| Compound | System | Functional | Remark | Maximum total electron ionization cross section σ_max [Å²] | Position of the maximum in the electron ionisation cross-section [eV] |
|---|---|---|---|---|---|
| gaseous Li(allyl) | name: (allyl)lithium | binary-encounter-Bethe (BEB) theory on Hartree-Fock orbitals with an ωB97M-V threshold | not checked against measurements | 10.1 | 64 |